Computed values

Q: What does DFT-r2SCAN give for Hf2VS4 (space group #12)?
A: The V–S nearest-neighbor distance is 2.46 Å and the Hf–S nearest-neighbor distance is 2.52 Å.

Q: What does DFT-r2SCAN give for RbGa(SeO4)2 (space group #147)?
A: The Se–O nearest-neighbor distance is 1.62 Å, the Ga–O nearest-neighbor distance is 1.96 Å and the Rb–O nearest-neighbor distance is 3.02 Å.

Task: estimate the DFT-r2SCAN result for CaY2Se3 (space group P-3m1).
Answer: Y–Se nearest-neighbor distance 2.83 Å and Ca–Se nearest-neighbor distance 2.93 Å

Q: What does DFT-r2SCAN give for La2ZnGa (space group Fm-3m)?
A: The La–Ga nearest-neighbor distance is 3.26 Å and the La–Zn nearest-neighbor distance is 3.26 Å.

Q: What does r²SCAN+rVV10 give for KLi3U2Se6 (space group #12)?
A: The Li–Se nearest-neighbor distance is 2.63 Å, the U–Se nearest-neighbor distance is 2.70 Å and the K–Se nearest-neighbor distance is 3.19 Å.

Q: What does DFT-r2SCAN give for Pb2Cm2O7 (space group #227)?
A: The Pb–O nearest-neighbor distance is 2.17 Å and the closest curium–oxygen separation is 2.35 Å.

Q: What does DFT-r2SCAN give for BiMo6Se8 (space group R-3)?
A: The Mo–Se nearest-neighbor distance is 2.51 Å and the Bi–Se nearest-neighbor distance is 2.84 Å.

Task: estimate the DFT-r2SCAN result for MoIr2 (space group #63).
Answer: nearest-neighbour Ir–Ir distance 2.70 Å and Mo–Ir nearest-neighbor distance 2.71 Å

Task: estimate the r²SCAN+rVV10 result for C8H8ClN3S (space group #2).
Answer: H–N nearest-neighbor distance 1.01 Å, C–H nearest-neighbor distance 1.08 Å, C–N nearest-neighbor distance 1.29 Å, nearest-neighbour C–C distance 1.38 Å, C–S nearest-neighbor distance 1.70 Å and C–Cl nearest-neighbor distance 1.74 Å

Task: estimate the r²SCAN+rVV10 result for NaH4I (space group #71).
Answer: nearest-neighbour H–H distance 0.75 Å, Na–H nearest-neighbor distance 2.56 Å and Na–I nearest-neighbor distance 3.10 Å

Q: What does DFT-r2SCAN give for V3Mn2Fe (space group #123)?
A: The V–Fe nearest-neighbor distance is 2.57 Å and the V–Mn nearest-neighbor distance is 2.58 Å.

Q: What does DFT-r2SCAN give for HfTi2 (space group #191)?
A: The nearest-neighbour Ti–Ti distance is 2.74 Å and the nearest-neighbour Hf–Hf distance is 2.95 Å.

Q: What does r²SCAN+rVV10 give for RbGeH2 (space group C2)?
A: The Ge–H nearest-neighbor distance is 1.60 Å and the Rb–H nearest-neighbor distance is 2.86 Å.

Task: estimate the DFT-r2SCAN result for Hf6PtSe2 (space group #189).
Answer: Hf–Pt nearest-neighbor distance 2.65 Å and Hf–Se nearest-neighbor distance 2.81 Å

Q: What does DFT-r2SCAN give for LaMgCu (space group #189)?
A: The Mg–Cu nearest-neighbor distance is 2.73 Å and the La–Cu nearest-neighbor distance is 3.10 Å.

Q: What does DFT-r2SCAN give for Sr2Ga3Si2 (space group #12)?
A: The nearest-neighbour Si–Si distance is 2.37 Å, the Ga–Si nearest-neighbor distance is 2.52 Å and the Sr–Si nearest-neighbor distance is 3.22 Å.

Q: What does DFT-r2SCAN give for Ca5Cu2Ag (space group #140)?
A: The nearest-neighbour Cu–Cu distance is 2.43 Å, the Ca–Cu nearest-neighbor distance is 3.06 Å and the Ca–Ag nearest-neighbor distance is 3.29 Å.

Task: estimate the r²SCAN+rVV10 result for Ba4OSe3 (space group #25).
Answer: Ba–O nearest-neighbor distance 2.48 Å and Ba–Se nearest-neighbor distance 3.17 Å

Task: estimate the DFT-r2SCAN result for NiTa8C4S8 (space group R-3m).
Answer: Ta–C nearest-neighbor distance 2.21 Å, Ni–S nearest-neighbor distance 2.41 Å and Ta–S nearest-neighbor distance 2.48 Å

Q: What does DFT-r2SCAN give for PdPtSbO6 (space group C2/c)?
A: The Sb–O nearest-neighbor distance is 1.98 Å, the Pt–O nearest-neighbor distance is 1.99 Å and the Pd–O nearest-neighbor distance is 2.05 Å.

Q: What does DFT-r2SCAN give for CoNi2Cu (space group #160)?
A: The Co–Ni nearest-neighbor distance is 2.45 Å, the nearest-neighbour Cu–Cu distance is 2.47 Å and the nearest-neighbour Ni–Ni distance is 2.47 Å.

Task: estimate the r²SCAN+rVV10 result for Rb4Ac3NpTe8 (space group #166).
Answer: Np–Te nearest-neighbor distance 3.22 Å, Ac–Te nearest-neighbor distance 3.33 Å and Rb–Te nearest-neighbor distance 3.64 Å

Task: estimate the DFT-r2SCAN result for Sc6MnIn2 (space group #189).
Answer: Sc–Mn nearest-neighbor distance 2.75 Å and Sc–In nearest-neighbor distance 3.10 Å

Q: What does DFT-r2SCAN give for Ba2Pd3PtSn4 (space group #115)?
A: The Pd–Sn nearest-neighbor distance is 2.70 Å, the Pt–Sn nearest-neighbor distance is 2.70 Å and the Ba–Pd nearest-neighbor distance is 3.58 Å.